Computed values

According to DFT-r2SCAN, RhF3 (space group R-3c) (at 600 K) has a 50% thermal conductivity accumulation frequency at 100 nm grain size of 93 cm-1 and a 90% thermal conductivity accumulation frequency at 100 nm grain size of 183 cm-1.